Calculated properties

Calculations on the Cs2 I6 Th1(0001) surface in No. 164 (20.5 Å thick layer) with GGA-PBEsol yield a surface formation energy of 0.04 J/m².